## orthorhombic Sr3NbAs3O (Pnma)
r²SCAN+rVV10 results
theoretical energy band gap: 1.45 eV

## cubic Sc3Cu3Sb4 (I-43d)
hybrid DFT (HSE06) results
theoretical energy band gap: 0.56 eV

## triclinic ordered Hf0.75Zr0.25O2 (P-1)
GW (G0W0@r²SCAN) results
theoretical energy band gap: 5.98 eV

## tetragonal Rb2SnBr2Cl2 (I4/mmm)
hybrid DFT (HSE06) results
theoretical energy band gap: 1.91 eV

## C18H14N4O6Zn (P-1)
hybrid DFT (HSE06) results
theoretical energy band gap: 2.14 eV

## triclinic LaCuFeO4(O2) (P1)
hybrid DFT (HSE06) results
theoretical energy band gap: 2.20 eV

## LiMn2P3O10 (P21/m)
hybrid DFT (HSE06) results
theoretical energy band gap: 5.67 eV

## Na2Cr(AsO4)(CO3) (P21/m)
hybrid DFT (HSE06) results
theoretical energy band gap: 5.05 eV